Computed values

crystal & symmetry & case & functional & computed energy gap [eV] & observed \\
\hline
Y$_{2}$AgSi & Amm2, No. 38 & - & SCAN & 0.0 & - \\
Zr$_{2}$Mo$_{2}$CN$_{3}$ & Cmmm, No. 65 & - & r2SCAN & 0.0 & - \\
Nb$_{2}$Mo & I4/mmm, No. 139 & - & vdW-DF-cx & 0.0 & - \\
Sc2Rh2Zn & Immm & - & HSE06 & 0.0 & - \\
CaPdZnGa & R3m, No. 160 & - & PBEsol & 0.0 & - \\
La$_{2}$InSi & Amm2, No. 38 & - & LDA & 0.0 & - \\
Nb$_{6}$Mo$_{2}$WPt$_{3}$ & Immm, No. 71 & - & r2SCAN & 0.0 & - \\
chalcopyrite ZnSnP$_{2}$ & - & - & M06-HF & 5.8 & band gap = 1.45 eV (chalcopyrite) \\
La$_{3}$H$_{2}$FCl$_{6}$ & Cm, No. 8 & - & DD-r2SCANH & 7.0 & - \\
MgCd$_{2}$Zn$_{3}$Se$_{6}$ & Cm, No. 8 & - & DD-RSH-CAM & 2.4 & - \\
Ba$_{2}$ICl$_{3}$ & Cm, No. 8 & - & DD-r2SCANH & 6.6 & - \\
TaNbAs$_{2}$ & Pc, No. 7 & - & PBEsol & 0.0 & - \\
Ti2MoC2Si & P3m1 & - & HSE03 & 0.0 & - \\
Rh$_{3}$Sn & P6$_{3}$/mmc, No. 194 & cell parameters taken from Ni$_{3}$Sn & HSE06 & 0.0 & - \\
NbMoCN & R3m & at 5 GPa & TPSS & 0.0 & - \\
Zn4Se2STe & Pm & - & HSE06 & 2.3 & - \\